When the band of the symmetric Si-C stretch of CH3 bonded to Si (mixed with the symmetric Si-O stretch of O bonded to two Si; one mode per cell) at the reacting site before the step O-SiMe3* + MgCp2 → O-Mg(C5H5)* + Si(C5H5)Me3 (earlier: SiMe3(NMe2) binds at O-H and loses NMe2 as HNMe2) on hydroxylated α-cristobalite SiO2(101) (single silanols, 4.9 OH/nm²) (1.6 nm² cell) is calculated with r2SCAN+rVV10 (remark: less sure, as it couples to atoms that were held), the contrib. of named motion to band is 72 %. When the band of the skeletal bend at Al bonded to C and three O (mixed with the Ga-O stretch of O bonded to Al, Ga and Zn; the higher in wavenumber of 2 such; one mode per cell) at the reacting site before the step O-AlMe(OiPr)* + H2O → O-Al(OH)(OiPr)* + CH4 (earlier: AlMe2(OiPr) monomer binds at O-H and loses Me as CH4) on amorphous InGaZnO4 with 6.9 OH per nm² (1.2 nm² cell) is calculated with r2SCAN+rVV10 (remark: one small patch, and a learned potential made the glass; less sure, as it couples to atoms that were held), the contrib. of named motion to band is 21 %.